DFT results

formula & system & method & remark & result \\
\hline
gaseous CH2OH & name: hydroxymethyl radical & r2SCAN-D4//ωB97X-D3(BJ) & not checked against measurements & ionisation energy (vertical) 8.24 eV \\
gaseous AlH2I & name: dihydridoiodoaluminium & r2SCAN-D4//ωB97X-D3(BJ) & this method's mean absolute error is over its lab check's limit & ionisation energy (vertical) 9.63 eV \\
gaseous ZnF2 & name: zinc difluoride & PBE0-D3(BJ)//ωB97X-D3(BJ) & - & ionisation energy (vertical) 13.22 eV \\
gaseous GaClBr & name: bromochlorogallium & ωB97M-V//ωB97X-D3(BJ) & not checked against measurements & ionisation energy (vertical) 9.10 eV; adiabatic ionisation potential (AIP) 7.97 eV; vertical electron affinity 2.46 eV; AEA 3.14 eV; first VDE of the corresponding monoanion 3.68 eV \\